DFT results

1. low-density non-crystalline InGaZnO4 (mass density 5.53 g/cm³), O atom (bonded to 3 In and 1 Zn; 3.23 Å from the defect) at an O vacancy (charge +2; the missing O was bonded to 2 In and 1 Zn; nearest metals In at 2.2 Å, In at 2.4 Å, Zn at 2.6 Å, Zn at 3.7 Å and Zn at 3.7 Å): HSE06 on r2SCAN geometries (remark: such values missed their lab check; a learned potential made the glass) quadrupole coupling C_Q of ¹⁷O -1.39 MHz